Computed values

compound, symmetry, system, observed, functional, remark, γ_surf [J/m^2]
HfTa₂C₃ (101̄0) surface, "P3̄m1, no. 164", 11.0 Å thick, -, MACE-MPA-0 (machine-learned potential), -, 3.39
CuPt, P4/mmm, "(110) surface, 9.8 Å film", -, GGA-PBEsol, doubtful: it includes the strain energy of another functional's geometry, 2.12
zinc-blende GaSb (110) surface, "F4̄3m, no. 216", 13.0 Å thick, -, GGA-PBEsol, -, 0.56
AuCu3-type YIn₃ (111) surface, "Pm3̄m, no. 221", 5.3 Å thick, -, PET-MAD-S 1.6 (machine-learned potential), -, 0.84
MgAg₃ (100) surface, "I4/mmm, no. 139", 4.1 Å thick, -, PET-OMAD-S (machine-learned potential), -, 1.12
CoPtCu (112̄0) surface, "P3m1, no. 156", 6.6 Å thick, -, r²SCAN, doubtful: it includes the strain energy of another functional's geometry, 1.88
SnGeO₄ (100) surface, "P4̄2₁m, no. 113", 9.2 Å thick, -, GGA-PBE, doubtful: it includes the strain energy of another functional's geometry, 0.94
Zn5S3Se2, R3m, "(11-20) surface, 3.9 Å film", -, GGA-PBEsol, -, 0.36
WMo (010) surface, "Cmme, no. 67", 6.7 Å thick, -, EAM (force field), -, 2.36
ThSb₂ (100) surface, "P4/nmm, no. 129", 8.7 Å thick, -, GGA-PBEsol, -, 1.12
Sr₂CN₂Cl₂ (010) surface, "C2/m, no. 12", 8.5 Å thick, -, r²SCAN+D4, doubtful: it includes the strain energy of another functional's geometry, 0.53
TiSnS4, Imma, "(110) surface, 10.2 Å film", -, SevenNet-0 (machine-learned potential), -, 0.26
V₂CP MAX phase (112̄0) surface, "P6₃/mmc, no. 194", 7.6 Å thick, -, WC, doubtful: it includes the strain energy of another functional's geometry, 2.96
Ti₃CN₂ (001) surface, "I4/mmm, no. 139", 6.4 Å thick, -, DFT-LDA, doubtful: it includes the strain energy of another functional's geometry, 1.61
RuNiSi₄ (101) surface, "P4/mmm, no. 123", 6.4 Å thick, -, GGA-PBE, -, 1.07
NiAl₂ (112̄0) surface, "P3̄m1, no. 164", 11.1 Å thick, -, GGA-PBEsol, -, 1.60
hexagonal Laves phase CaMg₂ (101̄0) surface, -, 16.2 Å thick, -, r²SCAN, -, 0.69
Cu, Fm-3m, "(001) surface, 14.3 Å film", Cu (Fm-3m): mean surface energy = 1.73 J/m², EAM (force field), -, 1.29
B20 RuGe (001) surface, "P2₁3, no. 198", 12.0 Å thick, -, WC, doubtful: it includes the strain energy of another functional's geometry, 1.84
MoPt2-type VPt2, Immm, "(001) surface, 12.6 Å film", -, PET-MAD-S 1.6 (machine-learned potential), -, 2.15
zircon-type LuVO4, I41/amd, "(110) surface, 7.4 Å film", -, GGA-PBEsol, -, 0.88
Mg₃P₂ (112̄0) surface, "P3̄m1, no. 164", 8.3 Å thick, -, SevenNet-0 (machine-learned potential), -, 0.80
GaAlO3, R-3, "(11-20) surface, 4.9 Å film", -, DFT-LDA, doubtful: it includes the strain energy of another functional's geometry, 1.99
α-TiO (010) surface, "C2/m, no. 12", 6.1 Å thick, -, MACE-MPA-0 (machine-learned potential), -, 0.99
InGaSb₂ (112̄0) surface, "P3m1, no. 156", 6.7 Å thick, -, WC, doubtful: it includes the strain energy of another functional's geometry, 0.44
rhombohedral Sb (112̄0) surface, -, 8.8 Å thick, -, PW91, -, 0.37
CoCuSi₂ (010) surface, "Pmn2₁, no. 31", 5.2 Å thick, -, GGA-PBE, doubtful: it includes the strain energy of another functional's geometry, 1.85
Hf₅CN₄ (110) surface, "I4/m, no. 87", 20.4 Å thick, -, r²SCAN, doubtful: it includes the strain energy of another functional's geometry, 2.28
Lu2S3, R-3c, "(0001) surface, 6.0 Å film", -, GGA-PBEsol, -, 1.02
MgZnO₂ (112̄0) surface, "R3m, no. 160", 9.8 Å thick, -, GGA-PBE, -, 1.08
Pb₃Sn₂S₅ (010) surface, "C2/m, no. 12", 8.8 Å thick, -, GGA-PBEsol, -, 0.32
YSc₂N₃ (010) surface, "Immm, no. 71", 9.4 Å thick, -, GGA-PBEsol, doubtful: it includes the strain energy of another functional's geometry, 1.21